| crystal | case | theory | remark | result |
|---|---|---|---|---|
| reaction cyclo[CCCHCHCH]* → CCHCHCHC* on Mo(110) precovered with 10.7 O per nm² | 1.12 nm² surface supercell | harmonic transition-state theory on r2SCAN+rVV10//rev-vdW-DF2 | the same calculation in rev-vdW-DF2 missed its lab check on clean surfaces' barriers; the layer has a lower arrangement that the search missed; the barrier may be far too high, as the path may not begin at the reactant's lowest pose; the layer rearranges into a higher form than its reference, and a lower one may exist | log10 of the rate constant of the forward reaction in s⁻¹ at 200 °C 2.0; log10 of the rate constant of the forward reaction in s⁻¹ at 300 °C 4.0; log10 of the rate constant of the forward reaction in s⁻¹ at 400 °C 5.3 |
| CH3CHC(a) → CH2CHC(a) + H(a) on NiSi(111)-Ni/Si | - | harmonic transition-state theory on optB88-vdW//rev-vdW-DF2 | the same calculation in rev-vdW-DF2 missed its lab check on barriers | log10 of the rate constant of the forward reaction in s⁻¹ at 200 °C 1.6; log10 of the rate constant of the forward reaction in s⁻¹ at 300 °C 3.6; log10 of the rate constant of the forward reaction in s⁻¹ at 400 °C 5.0; log₁₀(k_−1/s⁻¹), reverse step, per site with θ = 1 for each reacting adsorbate, T = 300 °C 2.8 |
| bond scission in SiHCl3* yielding SiCl3* + H* on Si-terminated TiSi(210) (axes chosen so that b < c < a) | - | harmonic transition-state theory on RPBE//rev-vdW-DF2 | - | log10 of the rate constant of the forward reaction in s⁻¹ at 200 °C 12.8; log10 of the rate constant of the forward reaction in s⁻¹ at 300 °C 12.8; log10 of the rate constant of the forward reaction in s⁻¹ at 400 °C 12.8; log₁₀(k_−1/s⁻¹), reverse step, per site with θ = 1 for each reacting adsorbate, T = 300 °C 9.5; log10 of the reactive sticking coefficient at 300 °C -2.4 |
| fragmentation of surface-bound Mo(NH2)F4 into surface-bound MoF4 and NH2 on the (001) face of beta-Mo2N terminated by molybdenum and nitrogen | - | harmonic transition-state theory on optB88-vdW//rev-vdW-DF2 | the same calculation in rev-vdW-DF2 missed its lab check on barriers; the program warned about an electronic state | log10 of the rate constant of the forward reaction in s⁻¹ at 200 °C 3.1; log10 of the rate constant of the forward reaction in s⁻¹ at 300 °C 4.8; log10 of the rate constant of the forward reaction in s⁻¹ at 400 °C 6.1; log₁₀(k_−1/s⁻¹), reverse step, per site with θ = 1 for each reacting adsorbate, T = 300 °C 5.5 |
| the reaction C2H5* → C2H4* + H* on Si-terminated PtSi(011) (axes b < a < c) | - | harmonic transition-state theory on r2SCAN+rVV10//rev-vdW-DF2 | the same calculation in rev-vdW-DF2 missed its lab check on barriers | log10 of the rate constant of the forward reaction in s⁻¹ at 200 °C -2.9; log10 of the rate constant of the forward reaction in s⁻¹ at 300 °C -0.1; log10 of the rate constant of the forward reaction in s⁻¹ at 400 °C 1.9; log₁₀(k_−1/s⁻¹), reverse step, per site with θ = 1 for each reacting adsorbate, T = 300 °C -2.6 |
| Rh(CH3)(CO)2* + H* → Rh(CO)2* + CH4* on Rh(111) | - | harmonic transition-state theory on optB88-vdW//rev-vdW-DF2 | the same calculation in rev-vdW-DF2 missed its lab check on barriers | log10 of the forward rate coefficient in s⁻¹ per surface site at 200 °C, for unit coverages of the reactants 4.6; log10 of the forward rate coefficient in s⁻¹ per surface site at 300 °C, for unit coverages of the reactants 6.3; log10 of the forward rate coefficient in s⁻¹ per surface site at 400 °C, for unit coverages of the reactants 7.6; log₁₀(k_−1/s⁻¹), reverse step, per site with θ = 1 for each reacting adsorbate, T = 300 °C 3.3 |
| AlH(CH3)2* + TiCl4* -> AlH(CH3)2Cl* + TiCl3* on γ-TiAl(110) with Al termination | - | harmonic transition-state theory on rev-vdW-DF2 | this method missed its lab check on barriers | log10 of the forward rate coefficient in s⁻¹ per surface site at 200 °C, for unit coverages of the reactants 3.8; log10 of the forward rate coefficient in s⁻¹ per surface site at 300 °C, for unit coverages of the reactants 5.6; log10 of the forward rate coefficient in s⁻¹ per surface site at 400 °C, for unit coverages of the reactants 6.9 |
| elementary reaction SiCl2SiCl3* → SiCl3* + SiCl2* on the Sc–Si termination of ScSi(010) (indices for a cell with c < a < b) | - | harmonic transition-state theory on rev-vdW-DF2 | this method missed its lab check on barriers; a bond is so stretched that an adsorbate may be little more than its pieces; only an estimate, as no saddle converged; further bonds break past the saddle | log10 of the rate constant of the forward reaction in s⁻¹ at 200 °C 9.6; log10 of the rate constant of the forward reaction in s⁻¹ at 300 °C 10.2; log10 of the rate constant of the forward reaction in s⁻¹ at 400 °C 10.6 |
| the reaction Ru(cymene)(chd)* → Ru(cyclo[C(CH(CH3)2)CHCHC(CH2)CHCH])(chd)* + H* on Ru(0001) precovered with 3.8 NH per nm² | 1.59 nm² cell, chd: 1,3-cyclohexadiene, cymene: p-cymene | harmonic transition-state theory on rev-vdW-DF2 | this method missed its lab check on clean surfaces' barriers; may be too fast, as any rise to the separated fragments isn't counted | log10 of the rate constant of the forward reaction in s⁻¹ at 200 °C 10.6; log10 of the rate constant of the forward reaction in s⁻¹ at 300 °C 10.9; log10 of the rate constant of the forward reaction in s⁻¹ at 400 °C 11.2 |
| dissociation of adsorbed WOF2 into adsorbed WOF and F on W(110) | - | harmonic transition-state theory on RPBE//rev-vdW-DF2 | - | log10 of the rate constant of the forward reaction in s⁻¹ at 200 °C 11.7; log10 of the rate constant of the forward reaction in s⁻¹ at 300 °C 11.9; log10 of the rate constant of the forward reaction in s⁻¹ at 400 °C 12.0; log₁₀(k_−1/s⁻¹), reverse step, per site with θ = 1 for each reacting adsorbate, T = 300 °C 9.2; log10 of the reactive sticking coefficient at 300 °C 0.0 |
| SiCl2I2(ads) → SiCl2I(ads) + I(ads) on Si-terminated CoSi2(111) | - | harmonic transition-state theory on optB88-vdW//rev-vdW-DF2 | the same calculation in rev-vdW-DF2 missed its lab check on barriers | log10 of the rate constant of the forward reaction in s⁻¹ at 200 °C 8.4; log10 of the rate constant of the forward reaction in s⁻¹ at 300 °C 9.2; log10 of the rate constant of the forward reaction in s⁻¹ at 400 °C 9.8; log₁₀(k_−1/s⁻¹), reverse step, per site with θ = 1 for each reacting adsorbate, T = 300 °C -1.7; log10 of the reactive sticking coefficient at 300 °C -2.3 |
| SiClN(C(CH3)(NCH3))(CH3)* → Me-amd* + SiCl* on the Co/Si-terminated CoSi(100) surface | Me-amd: N,N'-dimethylacetamidinate | harmonic transition-state theory on r2SCAN+rVV10//rev-vdW-DF2 | the same calculation in rev-vdW-DF2 missed its lab check on barriers; the slab's lower magnetic state isn't used | log10 of the rate constant of the forward reaction in s⁻¹ at 200 °C 12.3; log10 of the rate constant of the forward reaction in s⁻¹ at 300 °C 12.4; log10 of the rate constant of the forward reaction in s⁻¹ at 400 °C 12.4; log₁₀(k_−1/s⁻¹), reverse step, per site with θ = 1 for each reacting adsorbate, T = 300 °C 9.3 |
| the reaction SiH(CH3)3* → Si(CH3)3* + H* on Co(0001) | - | harmonic transition-state theory on rev-vdW-DF2 | this method missed its lab check on barriers; the path may rise further; it probably has a faster way to split; only an estimate, as no saddle converged | log10 of the rate constant of the forward reaction in s⁻¹ at 200 °C 7.9; log10 of the rate constant of the forward reaction in s⁻¹ at 300 °C 8.6; log10 of the rate constant of the forward reaction in s⁻¹ at 400 °C 9.0; log₁₀(k_−1/s⁻¹), reverse step, per site with θ = 1 for each reacting adsorbate, T = 300 °C 0.6; log10 of the reactive sticking coefficient at 300 °C -3.3 |
| TiCl4(a) + H(a) → TiCl3(a) + HCl(a) on C54 TiSi2(111) (Si-terminated) | - | harmonic transition-state theory on optB88-vdW//rev-vdW-DF2 | the same calculation in rev-vdW-DF2 missed its lab check on barriers | log10 of the forward rate coefficient in s⁻¹ per surface site at 200 °C, for unit coverages of the reactants -0.2; log10 of the forward rate coefficient in s⁻¹ per surface site at 300 °C, for unit coverages of the reactants 2.2; log10 of the forward rate coefficient in s⁻¹ per surface site at 400 °C, for unit coverages of the reactants 3.8; log₁₀(k_−1/s⁻¹), reverse step, per site with θ = 1 for each reacting adsorbate, T = 300 °C 8.4 |
| reaction Al(Me-amd)* → Al* + Me-amd* on Ni(111) | Me-amd: N,N'-dimethylacetamidinate | harmonic transition-state theory on rev-vdW-DF2 | this method missed its lab check on barriers; DFT didn't follow the whole path | log10 of the rate constant of the forward reaction in s⁻¹ at 200 °C 0.2; log10 of the rate constant of the forward reaction in s⁻¹ at 300 °C 2.0; log10 of the rate constant of the forward reaction in s⁻¹ at 400 °C 3.2; log₁₀(k_−1/s⁻¹), reverse step, per site with θ = 1 for each reacting adsorbate, T = 300 °C 11.0 |
| dissociation of adsorbed SiCl2 into adsorbed SiCl and Cl on Cu(111) | - | harmonic transition-state theory on optB88-vdW//rev-vdW-DF2 | the same calculation in rev-vdW-DF2 missed its lab check on barriers | log10 of the rate constant of the forward reaction in s⁻¹ at 200 °C 8.8; log10 of the rate constant of the forward reaction in s⁻¹ at 300 °C 9.5; log10 of the rate constant of the forward reaction in s⁻¹ at 400 °C 9.9; log₁₀(k_−1/s⁻¹), reverse step, per site with θ = 1 for each reacting adsorbate, T = 300 °C 9.7; log10 of the reactive sticking coefficient at 300 °C 0.0 |
| reaction Rh(acac)3* → Rh(CH3C(O)CHC(CH2)O)(acac)2* + H* on Si-terminated MnP-type RhSi(011) (axes b < a < c) | acac: acetylacetonate | harmonic transition-state theory on optB88-vdW//rev-vdW-DF2 | the same calculation in rev-vdW-DF2 missed its lab check on barriers; the barrier may be too low, as DFT didn't follow the whole path | log10 of the rate constant of the forward reaction in s⁻¹ at 200 °C 4.7; log10 of the rate constant of the forward reaction in s⁻¹ at 300 °C 6.1; log10 of the rate constant of the forward reaction in s⁻¹ at 400 °C 7.0; log₁₀(k_−1/s⁻¹), reverse step, per site with θ = 1 for each reacting adsorbate, T = 300 °C -14.4; log10 of the reactive sticking coefficient at 300 °C 0.0 |
| CHNH(ads) → CNH(ads) + H(ads) on Si-terminated NiSi2(111) | - | harmonic transition-state theory on optB88-vdW//rev-vdW-DF2 | the same calculation in rev-vdW-DF2 missed its lab check on barriers | log10 of the rate constant of the forward reaction in s⁻¹ at 200 °C 2.7; log10 of the rate constant of the forward reaction in s⁻¹ at 300 °C 4.5; log10 of the rate constant of the forward reaction in s⁻¹ at 400 °C 5.8; log₁₀(k_−1/s⁻¹), reverse step, per site with θ = 1 for each reacting adsorbate, T = 300 °C 8.5 |
| surface reaction IrH(PF3)3* → Ir(PF3)3* + H* on the Si-terminated IrSi(011) surface (axes b < a < c) | - | harmonic transition-state theory on rev-vdW-DF2 | this method missed its lab check on barriers | log10 of the rate constant of the forward reaction in s⁻¹ at 200 °C 13.0; log10 of the rate constant of the forward reaction in s⁻¹ at 300 °C 13.1; log10 of the rate constant of the forward reaction in s⁻¹ at 400 °C 13.1; log₁₀(k_−1/s⁻¹), reverse step, per site with θ = 1 for each reacting adsorbate, T = 300 °C 9.7 |
| the reaction RuH2(PF3)2* → RuH2(PF3)* + PF3* on Al-terminated RuAl(100) precovered with 7.4 Al per nm² | 1.07 nm² cell | harmonic transition-state theory on optB88-vdW//rev-vdW-DF2 | the same calculation in rev-vdW-DF2 missed its lab check on clean surfaces' barriers | log10 of the rate constant of the forward reaction in s⁻¹ at 200 °C 1.8; log10 of the rate constant of the forward reaction in s⁻¹ at 300 °C 3.8; log10 of the rate constant of the forward reaction in s⁻¹ at 400 °C 5.2; log₁₀(k_−1/s⁻¹), reverse step, per site with θ = 1 for each reacting adsorbate, T = 300 °C 4.3 |
| reaction MoCl* → Mo* + Cl* on Mo/Si-terminated tetragonal MoSi2(110) | - | harmonic transition-state theory on optB88-vdW//rev-vdW-DF2 | the same calculation in rev-vdW-DF2 missed its lab check on barriers | log10 of the rate constant of the forward reaction in s⁻¹ at 200 °C 3.4; log10 of the rate constant of the forward reaction in s⁻¹ at 300 °C 4.9; log10 of the rate constant of the forward reaction in s⁻¹ at 400 °C 6.0; log₁₀(k_−1/s⁻¹), reverse step, per site with θ = 1 for each reacting adsorbate, T = 300 °C 11.1 |
| Ti(NH3)Br3(a) → Ti(NH2)Br3(a) + H(a) on TiN(100)-N/Ti | - | harmonic transition-state theory on rev-vdW-DF2 | this method missed its lab check on barriers | log10 of the rate constant of the forward reaction in s⁻¹ at 200 °C 8.5; log10 of the rate constant of the forward reaction in s⁻¹ at 300 °C 9.1; log10 of the rate constant of the forward reaction in s⁻¹ at 400 °C 9.6; log₁₀(k_−1/s⁻¹), reverse step, per site with θ = 1 for each reacting adsorbate, T = 300 °C 3.6 |
| the reaction CCCC* → CCC* + C* on Ir(211) | - | harmonic transition-state theory on r2SCAN+rVV10//rev-vdW-DF2 | the same calculation in rev-vdW-DF2 missed its lab check on barriers | log10 of the rate constant of the forward reaction in s⁻¹ at 200 °C 0.0; log10 of the rate constant of the forward reaction in s⁻¹ at 300 °C 2.3; log10 of the rate constant of the forward reaction in s⁻¹ at 400 °C 3.9; log₁₀(k_−1/s⁻¹), reverse step, per site with θ = 1 for each reacting adsorbate, T = 300 °C -0.1 |
| AlHCl(a) → AlH(a) + Cl(a) on CoAl(110)-Al/Co | - | harmonic transition-state theory on r2SCAN+rVV10//rev-vdW-DF2 | the same calculation in rev-vdW-DF2 missed its lab check on barriers; the slab's lower magnetic state isn't used | log10 of the rate constant of the forward reaction in s⁻¹ at 200 °C 0.5; log10 of the rate constant of the forward reaction in s⁻¹ at 300 °C 2.6; log10 of the rate constant of the forward reaction in s⁻¹ at 400 °C 4.0; log₁₀(k_−1/s⁻¹), reverse step, per site with θ = 1 for each reacting adsorbate, T = 300 °C 8.7 |
| cleavage of silicon from surface-bound SiCH3, with CH3 and Si both staying adsorbed, on θ-CuAl2(001) terminated by aluminum | - | harmonic transition-state theory on RPBE//rev-vdW-DF2 | - | log10 of the rate constant of the forward reaction in s⁻¹ at 200 °C 2.6; log10 of the rate constant of the forward reaction in s⁻¹ at 300 °C 4.4; log10 of the rate constant of the forward reaction in s⁻¹ at 400 °C 5.6; log₁₀(k_−1/s⁻¹), reverse step, per site with θ = 1 for each reacting adsorbate, T = 300 °C 2.8 |
| *AlH → *Al + *H on the mixed Al/Ni-terminated NiAl(110) surface | - | harmonic transition-state theory on optB88-vdW//rev-vdW-DF2 | the same calculation in rev-vdW-DF2 missed its lab check on barriers | log10 of the rate constant of the forward reaction in s⁻¹ at 200 °C 6.7; log10 of the rate constant of the forward reaction in s⁻¹ at 300 °C 7.8; log10 of the rate constant of the forward reaction in s⁻¹ at 400 °C 8.6; log₁₀(k_−1/s⁻¹), reverse step, per site with θ = 1 for each reacting adsorbate, T = 300 °C 11.0 |